Measurements on BaSi (Cmcm) find a density of 4.433 g/cm³ (X-ray). BaSi in Cmcm was studied in r²SCAN+rVV10, where its mass density equals 4.42 g/cm^3, its cohesive energy (E_coh) equals 4.08 eV/atom and its D(EF) equals 0.246 per eV per atom.
Heusler Ru2TiSi was studied in r²SCAN, where its mass density equals 8.72 g/cm^3, its E_hull (compound itself excluded from the hull) equals -141 meV per atom and its cohesive energy (E_coh) equals 6.45 eV/atom.